Computed values

Compound & Symmetry & Method & Result \\
\hline
Cu3Au-type ScPt3 & - & r²SCAN & compression modulus 219 GPa \\
MoNi6Sb & Pmm2, #25 & r²SCAN & interband imaginary permittivity ε″ at 0.5 eV 65; interband imaginary permittivity ε″ at 0.75 eV 54; interband imaginary permittivity ε″ at 1 eV 43; interband imaginary permittivity ε″ at 1.25 eV 41; interband imaginary permittivity ε″ at 1.5 eV 44; interband imaginary permittivity ε″ at 2 eV 35 \\